Simulation summary

| compound | space group | case | method | remark | lowest optical-branch frequency at the BZ center (negative for an imaginary mode) [cm^-1] |
|---|---|---|---|---|---|
| TaWMoN3 | R3 | - | MACE-MPA-0 (machine-learned potential) | - | 92.57 |
| BaIrNiSi₂ | I4̄m2, no. 119 | - | DFT-PBEsol | - | 99.47 |
| Ti2Cu7 | Fmmm | - | PET-OMat-S (machine-learned potential) | - | 61.45 |
| C₁₈H₁₀Br₂N₂O₄ | P2₁/c, no. 14 | at 0.5 GPa | rVV10 | doubtful: the cell's symmetry or starting geometry may have kept it from a lower structure | 26.50 |